Q: What does HSE06 give for Ba2 Nb1 O6 Tl1 (No. 148) (ε = +1.6% along [0001], all other strain components zero) (remark: doubtful)?
A: The hole mass (harmonic mean over directions) is 0.682 m_e.

Q: What does HSE06 give for B1 Ga3 N3 Sb1 (No. 8) (at 9 GPa)?
A: The calculated band gap is 0.00 eV.